DFT results

compound  space group  method  result
chalcopyrite zinc silicon nitride  -  HSE06 hybrid DFT  average volume per atom 10.2 A^3/atom
B5C2N5  Pmma  HSE06 hybrid DFT  calculated Eg^dir 1.87 eV
Cu3O4  C2/c, no. 15  r2SCAN+U+rVV10  shear modulus G 40 GPa; Young's modulus 103 GPa
MoCa2O5  C2, no. 5  r2SCAN meta-GGA  ρ_calc 3.54 g/cc; signed distance to the hull of all other phases (positive above) 71 meV per atom; atomization energy per atom 5.80 eV/atom
InTa3  P4/nmm, no. 129  r2SCAN meta-GGA  average volume per atom 19.3 A^3/atom
Ni14TiSi  P4/mmm, no. 123  r2SCAN meta-GGA  max. atomic moment 0.90 μB; volume magnetization μ0M 0.46 T; modulus of the electron spin polarization P(EF) 72 %; min(E_non-FM) − EFM 45 meV per magnetic atom
Ag2SiS3(001) surface  P2_1/c, no. 14  r2SCAN meta-GGA  E_surf 0.22 J/m2
NaBiSn3(PO4)6  R3  r2SCAN+rVV10  magnetic moment 0.00 μB/atom
CuTe2O4I  Pca2_1, no. 29  r2SCAN+rVV10  ρ_calc 5.72 g/cc; atomization energy per atom 3.61 eV/atom
Zr5Li2N6  R-3m, no. 166  r2SCAN meta-GGA  ρ_calc 6.26 g/cc; signed distance to the hull of all other phases (positive above) 15 meV per atom; atomization energy per atom 6.33 eV/atom; Fermi-level density of states 0.25 per eV per atom
tungsten(VI) oxide  Amm2, no. 38  DFT-LDA  magnetic moment 0.00 μB/atom
PtHgO2  P6_3/mmc, no. 194  r2SCAN+rVV10  heat of formation -0.42 eV/atom